Computed values

transition state in the aqueous cleavage of the Ge-H bond of Ge(GeH3)3-H (a cluster model of germanium) by HF with H3O⁺, 3 further explicit waters, etchant at 1 mol/L, its parts already together, direct path with no adduct; at this point: Ge-F forms, Ge-H breaks and 3 H transfers | ωB97M-V/SMD//B3LYP-D4 | Wiberg bond index (WBI) for the Ge-H bond to the departing group 0.36 | intrinsic atomic orbital partial charge on the central germanium atom 0.23 e | IAO partial charge of the leaving hydrogen atom -0.09 e | Ge-F WBO (bond being formed) 0.15
the transition state in the aqueous oxidation of the Ge-H bond of GeH(SiH3)2-H (a cluster model of SiGe) by H2O2 with F⁻, 3 further explicit waters, etchant at 1 mol/L, its parts already together, one-step oxidation; at this point: Ge-O forms, H-O forms, Ge-H breaks, O-O breaks and H transfer | ωB97M-V/SMD//B3LYP-D4 (remark: probably too high, as this functional overestimates saddles with a long O-O bond) | Wiberg bond index (WBI) for the Ge-H bond to the departing group 0.60 | intrinsic atomic orbital partial charge on the central germanium atom 0.11 e | IAO partial charge of the leaving hydrogen atom 0.06 e | Ge-O WBO (bond being formed) 0.14
transition state in the aqueous cleavage of the Ge-H bond of GeH2(GeH3)-H (a cluster model of germanium) by HF with H3O⁺, 3 further explicit waters, etchant at 1 mol/L, its parts already together, direct path with no adduct; at this point: Ge-F forms, Ge-H breaks and 3 H transfers | ωB97M-V/SMD//B3LYP-D4 | Wiberg bond index (WBI) for the Ge-H bond to the departing group 0.43 | intrinsic atomic orbital partial charge on the central germanium atom 0.51 e | IAO partial charge of the leaving hydrogen atom -0.17 e | Ge-F WBO (bond being formed) 0.24
transition state in the aqueous cleavage of the Ge-H bond of Ge(GeH3)3-H (a cluster model of germanium) by acid hydrolysis with H3O⁺, 3 further explicit waters, etchant at 1 mol/L, direct path with no adduct; at this point: Ge-O forms, Ge-H breaks and 2 H transfers | ωB97M-V/SMD//B3LYP-D4 | Wiberg bond index (WBI) for the Ge-H bond to the departing group 0.39 | intrinsic atomic orbital partial charge on the central germanium atom 0.20 e | IAO partial charge of the leaving hydrogen atom -0.11 e | Ge-O WBO (bond being formed) 0.17